Formula	Symmetry	System	Theory	Substitution energy [eV]
orthorhombic SiSe2	Ibam	Cu substituting for Si, 1 in 12	PET-OMat-S+D3(BJ) (machine-learned potential)	2.79